DFT results

| Formula | Symmetry | Case | Functional | Remark | Result |
|---|---|---|---|---|---|
| amorphous In-Ga-Zn oxide (In:Ga:Zn = 4:1:1) | - | O atom (neighbours Ga at 1.86 Å (which has 4 O), Zn at 2.03 Å (4 O), Zn at 2.07 Å (4 O), In at 2.30 Å (4 O); 2.62 Å from the defect) at an O vacancy (charge 0; the missing O was bonded to 1 In, 1 Ga and 2 Zn; nearest metals Ga at 1.6 Å, In at 1.7 Å, Zn at 2.4 Å, Zn at 2.5 Å and Zn at 3.5 Å) | r²SCAN ΔSCF | not checked against measurements; a learned potential made the glass | oxygen 1s core-level binding energy minus its mean value in the film without defects 0.41 eV |
| monoclinic InGaZnO4 | P2/m, #10 | point defect Al_Zn, Ga and Zn ordered in rows, charge +1, atom: O with 1 Al at 1.83 Å and 2 Ga at 1.96 to 1.97 Å, 1.8 Å from the defect | HSE06 ΔSCF on r²SCAN geometries | such values missed their lab check | O 1s core-level shift relative to the same site in the perfect crystal 0.79 eV; O 1s XPS chemical shift vs. the mean of all oxygen sites in the defect-free crystal 1.06 eV |